{"compound": "Rb4KReO6", "space_group": "C2/m, #12", "method": "r2SCAN shifted to the HSE06 gap", "n (E ∥ b, λ = 589 nm)": 1.99, "refractive index at 589 nm nearly parallel to a*": 1.99, "RI at 589 nm (8° from the c axis)": 2.00}
{"compound": "Ta2CrFe", "space_group": "Cmcm, #63", "method": "r2SCAN meta-GGA", "density of electronic states at εF [per eV per atom]": 0.88}
{"compound": "Pu2Br3F", "space_group": "C2/m", "method": "r2SCAN+rVV10", "saturation magnetization [T]": 0.80, "spin polarisation at the Fermi level [%]": 100}
{"compound": "LaNiF5", "space_group": "C2/c", "method": "r2SCAN+U", "electric field gradient (EFG) Vzz at lanthanum nuclei [×10²¹ V/m²]": -7.28, "La-site field-gradient asymmetry parameter": 0.30, "La NQCC (absolute value) [MHz]": 36.3, "La NQR frequency ν_NQR (highest line) [MHz]": 7.70, "electric field gradient (EFG) Vzz at nickel nuclei [×10²¹ V/m²]": -4.63, "Ni-site field-gradient asymmetry parameter": 0.19}
{"compound": "FrNi(SeO4)2", "space_group": "P-1, #2", "method": "HSE06 hybrid DFT", "calculated min. direct gap [eV]": 2.29, "calculated band gap including spin-orbit coupling [eV]": 2.20}
{"compound": "Tm2H2BrCl3", "space_group": "P3m1", "method": "r2SCAN+rVV10", "remark": "4f levels left out", "energy above hull (E_hull) [meV per atom]": 2, "density [g/cm^3]": 5.69}
{"compound": "Y2Cr2C3", "space_group": "C2/m, #12", "method": "r2SCAN meta-GGA", "Drude plasma energy ħΩ_p [eV]": 2.15, "Fermi velocity vF (rms) [×10⁵ m/s]": 2.47, "figure of merit ρ0λ [×10⁻¹⁶ Ω m²]": 27.4, "lowest plasma frequency ωp [eV]": 1.54, "largest intraband plasma frequency [eV]": 2.95, "resistivity–mean free path product along the best axis [×10⁻¹⁶ Ω m²]": 14.8}
{"compound": "HfNbSe4", "space_group": "C2/m, #12", "method": "r2SCAN+rVV10", "Drude plasma energy ħΩ_p [eV]": 3.27, "Fermi velocity vF (rms) [×10⁵ m/s]": 4.95, "figure of merit ρ0λ [×10⁻¹⁶ Ω m²]": 23.5, "lowest plasma frequency ωp [eV]": 1.16, "largest intraband plasma frequency [eV]": 4.17, "resistivity–mean free path product along the best axis [×10⁻¹⁶ Ω m²]": 15.0}
{"compound": "Mn3Cr2O8", "space_group": "C2/m", "method": "r2SCAN+U", "C46 [GPa]": -7.2}
{"compound": "Sc2Pd5Ag", "space_group": "Pbam, #55", "method": "r2SCAN meta-GGA", "ΔEf [eV atom⁻¹]": -0.82}
{"compound": "YPd4Sn6", "space_group": "I-42m, #121", "method": "r2SCAN meta-GGA", "ρλ figure of merit along the worst transport axis [×10⁻¹⁶ Ω m²]": 31.4}
{"compound": "TiRuSn", "space_group": "Pnma, #62", "method": "r2SCAN meta-GGA", "DOS at the Fermi level (SOC included) [per eV per atom]": 0.43}
{"compound": "iron tungstate", "space_group": "Cmmm, #65", "method": "r2SCAN+U shifted to the HSE06 gap", "long-wavelength refractive index": 2.58, "high-frequency dielectric constant ε∞": 6.68, "optical constant n at 589 nm": 2.82, "static electronic birefringence": 0.068, "birefringence at 589 nm": 0.192, "direct-transition absorption onset at α = 1 × 10⁴ cm⁻¹ [eV]": 1.34, "experiment": "FeWO4 (ferberite, P2/c): refractive index 2.4 (at 671 nm)"}
{"compound": "Cs2UNb3O12", "space_group": "R-3m, #166", "method": "HSE06 hybrid DFT", "size of the largest magnetic moment inside any oxygen atomic sphere [μB]": 0.13}
{"compound": "BaCaBiAmO6", "space_group": "P-1", "method": "r2SCAN meta-GGA", "electron occupation of the 5p subshell per barium atom": 5.9, "occupied Ba 5p band center relative to the valence band maximum [eV]": -11.34, "electron occupation of the 6s subshell per bismuth atom": 1.7, "occupied Bi 6s band center relative to the valence band maximum [eV]": -8.43, "electron occupation of the 6p subshell per bismuth atom": 1.3, "occupied Bi 6p band center relative to the valence band maximum [eV]": -4.22}
{"compound": "PbCd2O4", "space_group": "Pbam, #55", "method": "r2SCAN meta-GGA", "electric field gradient (EFG) Vzz at lead nuclei [×10²¹ V/m²]": 17.3, "Pb-site field-gradient asymmetry parameter": 0.85, "electric field gradient (EFG) Vzz at cadmium nuclei [×10²¹ V/m²]": -5.09, "Cd-site field-gradient asymmetry parameter": 0.30}
{"compound": "CrPt6Sn", "space_group": "P4/mmm, #123", "method": "r2SCAN meta-GGA", "avg. Bader charge (Cr) [e]": 1.19, "avg. Bader charge (Pt) [e]": -0.40, "avg. Bader charge (Sn) [e]": 1.23}
{"compound": "SnV(PO4)2", "space_group": "P21/m, #11", "method": "r2SCAN+U", "atomic volume [Å³/atom]": 12.0}
{"compound": "Rh5Pt6Zn", "space_group": "Immm, #71", "method": "r2SCAN meta-GGA", "saturation magnetization [T]": 0.23, "spin polarisation at the Fermi level [%]": 3}
{"compound": "IrPtZn6", "space_group": "Fmmm, #69", "method": "r2SCAN meta-GGA", "spectral width of the hyperbolic regime [eV]": 0.00, "mean imaginary part of the interband dielectric function from 800 to 2500 nm": 39}
{"compound": "FrBa2Nb3O10", "space_group": "P4/mmm", "method": "r2SCAN meta-GGA", "electron occupation of the 5p subshell per barium atom": 5.9, "occupied Ba 5p band center relative to the valence band maximum [eV]": -10.16, "electron occupation of the 4d subshell per niobium atom": 2.6, "occupied Nb 4d band center relative to the valence band maximum [eV]": -3.41, "electron occupation of the 2p subshell per oxygen atom": 5.0, "occupied O 2p band center relative to the valence band maximum [eV]": -2.07}
{"compound": "Ag3F4", "space_group": "I-42d, #122", "method": "r2SCAN meta-GGA", "Curie point temperature [K]": 21, "magnetic ordering temperature in the mean-field approximation [K]": 26, "paramagnetic Curie–Weiss temperature [K]": 26, "magnon energy bandwidth [meV]": 21, "magnon stiffness constant D [meV Å²]": 68, "exchange constant A [pJ/m]": 0.29}
{"compound": "TaPt8Al2", "space_group": "C2/m, #12", "method": "r2SCAN meta-GGA", "tantalum 5d density of states at the Fermi energy per eV per tantalum atom": 0.54, "platinum 5d density of states at the Fermi energy per eV per platinum atom": 0.55, "aluminum 3p density of states at the Fermi energy per eV per aluminum atom": 0.23}
{"compound": "MnCo2NiGa4", "space_group": "R-3m, #166", "method": "r2SCAN meta-GGA", "ρλ figure of merit along the worst transport axis [×10⁻¹⁶ Ω m²]": 14.8, "charge-current spin polarization Pj [%]": 78}